Simulation summary

We ran r²SCAN+rVV10 on the reaction O-H* + O-Zr(NEt2)3* → (O)2Zr(NEt2)2* + HNEt2 (later ligand exchange; following O-H* + Zr(NEt2)4 → O-Zr(NEt2)3* + HNEt2; the grafted Zr is bonded to one O of the surface) on amorphous SiO2 with a surface OH density of 4.1 nm⁻² (1.45 nm² cell) (remark: one patch of a glass that a learned potential made) and found that its zero-point correction to the activation barrier is -0.10 eV.